First-principles data

HSE gives SrCoRuGe2 (I-4m2) a D(E) averaged from about 0.4 eV below to about 0.4 eV above EF of 0.320 states/eV per atom. r²SCAN predicts that BeZn2SSe2 (Imm2) has a ΔHf of -0.9 eV/atom. r²SCAN gives Bi3SeS3(010) surface (P21/m, No. 11) (5.7 Å thick) a D(E) averaged from about 0.2 eV below to about 0.2 eV above EF of 0.338 states/eV per atom. DFT-LDA gives In(Pd) (4-fold site) in Sn4IrPd3La2 (C222, No. 21) (sublattice concentration 1/9) (remark: doubtful: it includes the strain energy of another functional's geometry) an energy of substitution of 1.2 eV. r²SCAN gives Ni2SnSe3(0001) surface (P-3m1, No. 164) (5.1 Å thick) an average nearest-neighbor distance of 2.395 angstrom, a vertical distance between the film's topmost and bottommost nuclei of 3.178 angstrom and a shortest interatomic distance of 2.348 angstrom. mBEEF gives Ge substituting for C (5-fold site) in Mg2C3 (C2/m) (1 in 24) (remark: doubtful: it includes the strain energy of another functional's geometry) an energy of substitution of 2.5 eV. r²SCAN gives Cd5SeTe4(100) surface (Imm2, No. 44) (9.1 Å thick) an IP of 5.6 eV. r²SCAN gives Ni(Mo)⁰ in double perovskite NiMoBa2O6 (Fm-3m, No. 225) (periodic cell with 40 atoms) (remark: not the ground state) an average outward breathing displacement of the defect's nearest neighbours of 0.110 angstrom and a largest displacement of a host atom of 0.110 angstrom. PBEsol+DMFT predicts that a (001) film of NiAu2 (about 13 Å thick, with Cu for the outermost Au) has a calculated electronic band gap of 0.0 eV. GGA-PBEsol gives Al5PtIr4(110) surface (P4/mmm, No. 123) (6.2 Å thick) a γ_surf of 2.3 J/m². DFT-LDA predicts that SnNi2Se2S (C2/m) has a D(E) averaged from about 0.4 eV below to about 0.4 eV above EF of 0.543 states/eV per atom. optB88-vdW gives Hf3TiAs4 (P3m1) a D(E) averaged from about 0.4 eV below to about 0.4 eV above EF of 0.396 states/eV per atom. r²SCAN gives N(O) in MnMgC2O6 (R-3, No. 148) (sublattice concentration 1/18) a net magnetic moment of the simulation cell (spin only) of 14 Bohr magnetons and a maximum site-projected spin moment of 4.430 Bohr magnetons. HSE gives Cu6Y2Ca(10-10) surface (P6/mmm, No. 191) (18.8 Å thick) (remark: doubtful) a D(E) averaged from about 0.2 eV below to about 0.2 eV above EF of 0.497 states/eV per atom. HSE predicts that Pt(Cu) in 3R-CuLaO2 (sublattice concentration 1/8) (remark: doubtful: it includes the strain energy of another functional's geometry) has an energy of substitution of 1.7 eV. HSE06+D3 gives InSiS3 (P-31m, No. 162) a cell parameter a of 6.188 angstrom, a lattice parameter c of 6.702 angstrom, a crystal density of 3.572 g/cm^3, an average nearest-neighbor distance of 2.235 angstrom and an avg. distance from In to its 6 NNs of 2.659 angstrom. GGA-PBEsol gives CuIrZr (Cmcm, No. 63) a volume per atom of 16 Å^3/atom. r²SCAN predicts that the (110) surface of Sr3Zn2Sn4 (C2/m) (8.7 Å film) has an average nearest-neighbor distance of 2.920 angstrom, a vertical distance between the film's topmost and bottommost nuclei of 7.430 angstrom and a shortest interatomic distance of 2.679 angstrom. PBEsol+SOC predicts that B1 cerium antimonide(001) surface (9.4 Å thick) has a work function Φ of 3.6 eV. GGA-PBEsol predicts that the (11-20) surface of Al2B2P3Sb (R3m) (3.7 Å film) has an IP of 5.0 eV. r2SCAN+rVV10 gives NiBa2O4(001) surface (I4/mmm, No. 139) (6.4 Å thick) a D(E) averaged from about 0.2 eV below to about 0.2 eV above EF of 0.858 states/eV per atom. DD-PBE0 gives Sc(Al)⁰ in AlInSc4N6 (Pmm2, No. 25) (periodic cell with 48 atoms) a calculated largest spacing between adjacent energy levels near the Fermi level of 1.424 eV and a calculated HOMO-LUMO gap of 1.424 eV. rVV10 gives an atomically thin sheet of SbSeCl (P3m1, No. 156) (1-layer-thick film) (remark: doubtful) a CBM depth below vacuum of 4.7 eV. DFT-LDA predicts that CdCoMnSi (P4mm, No. 99) has a D(E) averaged from about 0.2 eV below to about 0.2 eV above EF of 0.404 states/eV per atom, an average vF of 4.035 10⁵ m/s, a spin polarization near EF of 2.21 % and a maximum site-projected spin moment of 2.283 Bohr magnetons.